First-principles data

## an isolated pair of neutral Co and Os atoms, lowest electronic state found, head-on collision, by centre-of-mass energy
scalar-relativistic LDA results
remark: not checked against measurements; lacks spin-orbit coupling, which matters here
distance of closest approach at 1 eV: 1.570 Å
distance of closest approach at 3 eV: 1.522 Å
distance of closest approach at 10 eV: 1.409 Å
distance of closest approach at 30 eV: 1.255 Å
distance of closest approach at 100 eV: 1.050 Å

## gaseous FSO3H, name: fluorosulfonic acid
ωB97X-D3(BJ) results
zero-point energy: 0.762 eV
ω_min (harmonic): 303 cm-1
largest harmonic wavenumber: 3802 cm-1

## shorted MFM capacitor with a Pca21 HfO2(001) ferroelectric layer and SrVO3(001) electrodes (VO2 termination), 8 cation planes thick, cubic perovskite SrVO3 strained to fit the film, abrupt single-domain model, polarization counted from cubic fluorite
PBEsol on r2SCAN+rVV10 geometries results
remark: not checked against measurements; the electrode is strained by up to 7.2%; an electrode reconstructed; sensitive to spin
out-of-plane electric field in the film (negative when opposite to the polarization): 3.3 MV/cm

## rutile TiO2 with 1 Ti replaced by Al and 1 interstitial hydrogen in a supercell of 8 formula units, lowest arrangement found, (110) film clamped to the lattice of IrO2, space group P1, the ideal rutile cell's axes a ≤ b
r2SCAN+rVV10 results
remark: this method missed its lab check; the cell is polar, so this may be a frozen ferroelectric's response; r2SCAN+rVV10 missed a lab check of how strain shifts anatase's soft mode; undoped rutile TiO2 comes out much too soft
soft-mode frequency along the a axis: 66 cm-1
soft-mode frequency along the b axis: 66 cm-1
soft-mode frequency along the c axis: 110 cm-1
soft-mode fraction of the ionic dielectric constant along a: 0.10
proportion of the ionic dielectric response along b arising from the soft phonon: 0.10
soft-mode dielectric strength normalised to the sum over all polar phonons (E ∥ c): 0.22

## CH3 adsorbed on Al/Ni-terminated NiAl(110) precovered with 12.8 Al per nm², 0.94 nm² cell
RPBE//rev-vdW-DF2 results
remark: the same calculation in rev-vdW-DF2 missed its lab check on clean surfaces; the surface itself rearranges
E_ads (negative if bound): -2.12 eV
change in E_ads with respect to the pristine surface (positive = less strongly bound): -1.00 eV

## ruthenium (P6_3/mmc, #194), in uniaxial strain normal to (10-10), lateral lattice held
DFT-r2SCAN results
remark: past the first instability in r2SCAN
deformation energy ΔE at 15% strain in tension: 379.4 meV per atom
deformation energy ΔE at 18% strain in tension: 501.8 meV per atom
deformation energy ΔE at 19.4% strain in tension: 561.6 meV per atom
deformation energy ΔE at 21% strain in tension: 626.4 meV per atom
deformation energy ΔE at 24% strain in tension: 749.0 meV per atom

## tetragonal (P42/nmc) ZrO2 with Y on 12.5% of the cation sites, Ti on 6.25% of the cation sites and compensating vacancies on 3.12% of the O sites, stress-free, one quasi-random Zr26Y4Ti2O62 cell
DFT-HSE06 results
remark: not checked against measurements; the tetragonal cell is distorted, and is tetragonal only on average; the cell is held, and may deform if free
mean high-frequency relative permittivity: 4.64

## Na2HgPb (Cmcm), r2SCAN structure, axes c < b < a
r2SCAN + spin-orbit coupling results
Fermi velocity averaged over the Fermi surface: 4.24 ×10⁵ m/s

## amorphous Y2O3, reaction Y-O + H2O → Y-OH + H-O of one molecule with one Y-O bond, at one 2.49 Å bond picked as typical, with the attacked Y bonded to 5 O, and the leaving O to 4 Y at angles of 102°, 114° and 115° to the bond, before the molecule comes
r2SCAN+rVV10 results
remark: a learned potential made the glass
net atomic charge on the attacked Y (Bader): 2.18 e
q_Bader(leaving O): -1.48 e

## gas-phase reaction SiCl3(CH2CH2CH3) + Si(OSiH3)3 → SiCl2(CH2CH2CH3) + SiCl(OSiH3)3, second reactant: a molecular model of an E′ centre, which is a threefold Si with an unpaired electron; surface modeled: silica
transition-state theory with Eckart tunneling on PBE0-D3(BJ)//ωB97X-D3(BJ) results
remark: not checked against measurements
common logarithm of the high-pressure limiting rate coefficient in cm³ molecule⁻¹ s⁻¹ at 100 °C: -23.0
common logarithm of the high-pressure limiting rate coefficient in cm³ molecule⁻¹ s⁻¹ at 200 °C: -21.7
common logarithm of the high-pressure limiting rate coefficient in cm³ molecule⁻¹ s⁻¹ at 300 °C: -20.8
common logarithm of the high-pressure limiting rate coefficient in cm³ molecule⁻¹ s⁻¹ at 400 °C: -20.2

## MgCp2 adsorbed on fluorinated monoclinic HfO2(001), with 7.6 bridging F per nm², coverage 0.95 per nm², intact
r2SCAN+rVV10 results
remark: partly dissociated, with a bond stretched by over 18%; one of several forms of this termination; the surface is metastable, as it has a lower form
shortest C(adsorbate)-Hf(surface) bond length: 2.49 Å
shortest Mg(adsorbate)-O(surface) bond length: 1.98 Å
largest Δd(Mg-C) on adsorption: 0.859 Å
largest C-C bond length change, adsorbed minus free molecule: -0.032 Å

## clean (110) surface of molybdenum, reacted AlCl3 (split into AlCl (on Mo) and 2 × Cl (on Mo)), coverage 0.89 per nm²
r2SCAN on r2SCAN+rVV10 geometries results
remark: other products may be lower
work function (WF) of the surface with the adsorbed species: 4.99 eV